Computed values

Formula	Space group	Case	expt.	Theory	Remark	Result
ReSTe	P-3m1	-	-	rev-vdW-DF2	-	density of states within about 0.2 eV of the Fermi level 0.727 states/eV per atom
SnZrSe4	P2/m	at the lattice parameters of TiSnSe4	-	r2SCAN+rVV10	-	density of states within about 0.2 eV of the Fermi level 0.189 states/eV per atom
B2 ZrRu	Pm-3m	-	-	revPBE	-	density of states within about 0.2 eV of the Fermi level 0.306 states/eV per atom; mean Fermi velocity 5.839 10⁵ m/s
Al2Ti4CN	P-3m1	-3.6% biaxial strain parallel to (10-10)	-	revPBE	-	density of states within about 0.2 eV of the Fermi level 0.428 states/eV per atom
AgCo3W2	R-3m	-	-	optB88-vdW	-	density of states within about 0.2 eV of the Fermi level 1.598 states/eV per atom; spin polarisation near the Fermi level -37.45 %; largest spin moment on one atom 0.903 μB
rock-salt titanium(III) nitride	-	-	-	revTPSS	-	density of states within about 0.2 eV of the Fermi level 0.410 states/eV per atom; mean Fermi velocity 7.262 10⁵ m/s
TiNbCN	R3m	-	-	DFT-r2SCAN	-	density of states within about 0.2 eV of the Fermi level 0.343 states/eV per atom
Al2Cd4AgIr	R3m	at 20 gigapascals	-	DFT-PBE	-	density of states within about 0.2 eV of the Fermi level 0.246 states/eV per atom
simple cubic germanium	-	-	-	AM05	-	density of states within about 0.2 eV of the Fermi level 0.460 states/eV per atom; mean Fermi velocity 14.44 10⁵ m/s
monoclinic Cr3Se4	-	uniaxially strained by -1% along [010]	unstrained Cr3Se4 (C2/m): ordered moment = 3 μB (for Cr, 4.2 K, Cr II site)	DFT-PBE	-	density of states within about 0.2 eV of the Fermi level 0.328 states/eV per atom; spin polarisation near the Fermi level 73.41 %; largest spin moment on one atom 3.366 μB; energy relative to the unstrained cell 0.599 meV/atom; uniaxial stress, positive in tension -0.917 GPa
MoTiS3	P21/m	-2.25% (001) biaxial strain, out-of-plane dimension fixed	-	GFN1-xTB (tight binding)	doubtful: it relaxed to a cell whose proportions differ from the given one's by over 8%	density of states within about 0.2 eV of the Fermi level 2.025 states/eV per atom; energy relative to the unstrained cell 6.899 meV/atom; mean in-plane stress, positive in tension -3.029 GPa
VCrS4	P2/m	-1% biaxial strain parallel to (001)	-	PBE+D3(BJ)	-	density of states within about 0.2 eV of the Fermi level 0.542 states/eV per atom; spin polarisation near the Fermi level -6.46 %; largest spin moment on one atom 1.850 μB; energy relative to the unstrained cell 1.607 meV/atom; mean in-plane stress, positive in tension -1.584 GPa
WTaTe4	-	2D slab	-	DFT-PBEsol	-	density of states within about 0.2 eV of the Fermi level 0.660 states/eV per atom
ReSSe	P-3m1	-1% biaxial strain parallel to (0001)	-	rev-vdW-DF2	-	density of states within about 0.2 eV of the Fermi level 0.619 states/eV per atom
Ni2W3	P4/mmm	-	-	vdW-DF-cx	-	density of states within about 0.2 eV of the Fermi level 0.814 states/eV per atom
ZnLa	Pm-3m	-	-	DFT (LDA)	-	density of states within about 0.2 eV of the Fermi level 0.971 states/eV per atom; mean Fermi velocity 4.679 10⁵ m/s
WC-type tantalum(III) nitride	-	+1% biaxial strain parallel to (0001)	-	DFT-PBEsol	-	density of states within about 0.2 eV of the Fermi level 0.037 states/eV per atom; energy relative to the unstrained cell 5.263 meV/atom; mean in-plane stress, positive in tension 7.965 GPa
BiFePb2O6	P4/mmm	at the lattice parameters of Pb2FeNbO6	-	DFT-PBE	-	density of states within about 0.2 eV of the Fermi level 0.194 states/eV per atom; spin polarisation near the Fermi level -0.01 %; largest spin moment on one atom 3.098 μB
ZrReS4	P-6m2	-	-	DFT-r2SCAN	-	density of states within about 0.2 eV of the Fermi level 0.499 states/eV per atom; spin polarisation near the Fermi level 35.28 %; largest spin moment on one atom 0.163 μB
Sn2Ag3Co3	Pmm2	+1% biaxial strain parallel to (100)	-	DFT-PBE	-	density of states within about 0.2 eV of the Fermi level 1.022 states/eV per atom; spin polarisation near the Fermi level -66.63 %; energy relative to the unstrained cell 0.912 meV/atom; mean in-plane stress, positive in tension 0.982 GPa
SrCuP	P63/mmc	-	-	DFT-PBE	doubtful	density of states within about 0.2 eV of the Fermi level 0.087 states/eV per atom
MoSnS4	P2/m	-	-	DFT-r2SCAN	-	density of states within about 0.2 eV of the Fermi level 0.381 states/eV per atom
Sn2PdCu3Ag2	Pm	-	-	DFT-PBE	-	density of states within about 0.2 eV of the Fermi level 0.302 states/eV per atom
SnZrS2Se2	-	2D slab, -1% in-plane biaxial strain	-	RPBE	-	density of states within about 0.2 eV of the Fermi level 0.143 states/eV per atom
Mg2GeHgO4	R3m	-	-	DFT (LDA)	-	density of states within about 0.2 eV of the Fermi level 0.255 states/eV per atom
PtIrTi2Si4	Pm	+1% uniaxial deformation along [010], cell otherwise fixed	-	r2SCAN+rVV10	-	density of states within about 0.2 eV of the Fermi level 0.423 states/eV per atom
niobium-three-tin (Nb3Sn)	P63/mmc	-	-	DFT-PBE	-	density of states within about 0.2 eV of the Fermi level 1.195 states/eV per atom
VTi3C2N2	R3m	-4.5% (0001) biaxial strain, out-of-plane dimension fixed	-	DFT-PBEsol	-	density of states within about 0.2 eV of the Fermi level 0.364 states/eV per atom; energy relative to the unstrained cell 93.61 meV/atom; mean in-plane stress, positive in tension -39.01 GPa
PbZnS2	P4mm	at 1 gigapascals	-	DFT (LDA)	doubtful	density of states within about 0.2 eV of the Fermi level 0.165 states/eV per atom
NiCuSeTe	R3m	-	-	DFT-PBE	-	density of states within about 0.2 eV of the Fermi level 0.601 states/eV per atom; mean Fermi velocity 5.503 10⁵ m/s
PbSi3CGe3	Pmm2	+2% (100) biaxial strain, out-of-plane dimension fixed	-	revTPSS	-	density of states within about 0.2 eV of the Fermi level 0.200 states/eV per atom
TaMoSe2S2	-	sheet	-	DFT (LDA)	-	density of states within about 0.2 eV of the Fermi level 0.525 states/eV per atom